DFT results

With r2SCAN+rVV10, an upper bound, we obtain for K₄CuIn₅Se₁₀ [P-1] an E_nonpolar − E_polar of 0.0 meV atom⁻¹ and a polarization switching barrier of 0.0 meV atom⁻¹. Calculations on Sr₃LaTiNb₃O₁₂ [R-3m] with r²SCAN yield a formation energy per atom of -3.18 eV per atom. With r2SCAN+rVV10, we obtain for CuAl3P2Se2 [P-4m2] a D_calc of 3.63 g/cm3, an energy relative to the most stable decomposition products of 6 meV atom⁻¹ and a crystal binding energy relative to isolated atoms of 4.21 eV per atom. With r²SCAN, we obtain for AlOF [P-6m2] a bulk modulus K of 182 GPa. Calculations on Ag₂HgSiTe₄ [I-4] (temperature: 600, carriers: holes, doping: 19) with r2SCAN's bands with HSE06's correction to the gap (with spin-orbit coupling) yield a bandgap calculated with spin–orbit coupling (SOC) of 0.91 eV. With HSE, we obtain for YSc(BO₃)₂ [R-3] a calculated band gap Eg of 6.61 eV. With r2SCAN+rVV10, we obtain for ThSnN [P4/nmm] a D_calc of 8.82 g/cm3, an energy relative to the most stable decomposition products of -93 meV atom⁻¹, a crystal binding energy relative to isolated atoms of 6.27 eV per atom and a total DOS at the Fermi energy of 0.22 per eV per atom. Calculations on Ca₂Zr₃O₈ [C2/m] with r2SCAN0 yield a mean atomic volume of 14.2 A^3/atom. With r²SCAN, we obtain for HfTa₂Nb₅ [Cmmm] a mean atomic volume of 18.5 A^3/atom. With r2SCAN's bands fitted to HSE06's (with spin-orbit coupling), we obtain for half-Heusler TaCoSn [F-43m] (temperature: 900, bands: hse06, carriers: holes, doping: 19) a band gap used in the calculation (HSE06 with spin-orbit coupling) of 1.44 eV. With r²SCAN, we obtain for Ti₄B₄CO [R3m] a total magnetic moment per atom of 0.00 μB per atom. Calculations on Sr₃Al₂O₆ [R3c] with HSE yield a formation energy per atom of -3.02 eV per atom. Experimentally, Sr3Al2O6 (Pa-3) has a formation enthalpy of -3544.7 kJ/mol, or -3.3398 eV/atom (298 K). Calculations on 4H-GaSe with r²SCAN yield a calculated Kane energy at the minimum direct band gap of 3.19 eV. With r²SCAN, we obtain for Na₃TaNb₂O₆ [P6₃/mmc] a bulk modulus K of 166 GPa. With HSEsol, of the electrons alone, at long wavelengths, we obtain for BaHfN₂ [P4/nmm] an optical anisotropy Δn of 0.042 and a refractive index n of 2.472. Calculations on ZnBiSb [P41212] with HSE yield a calculated lowest direct bandgap of 0.74 eV.